Computed values

Crystal, Symmetry, System, Method, Remark, Result
intermetallic Rh5CoAl4, No. 123, -, r²SCAN, -, atomic volume 13.1 Å³ per atom
Fe4Co3Pd, I41/amd, "(110) surface, 4.1 Å film", PBEsol, -, density of states N(E) averaged over approximately EF ± 0.2 eV 0.771 states/eV per atom; spin polarization around the Fermi energy -58.17 %; highest spin magnetic moment among all atomic sites 2.966 μB
In5CP2N2, C2/m, -, vdW-DF-cx, doubtful: it includes the strain energy of another functional's geometry, mixing energy relative to In5CN4 and In5CP4 in the I4/m structure 113.0 meV per atom
Ca2Au3Ag, Fmmm, -, r²SCAN, -, computed energy gap 0.00 eV